Calculated properties

compound	symmetry	case	method	remark	Se 3d core-level shift relative to the perfect crystal [eV]
zinc-blende ZnSe	F-43m	Cu on Zn's site, charge -1, atom: Se with 1 Cu at 2.41 Å and 3 Zn at 2.42 Å, 2.4 Å from the defect	PBEsol ΔSCF on r2SCAN geometries	such values missed their lab check, which had only other elements	-0.56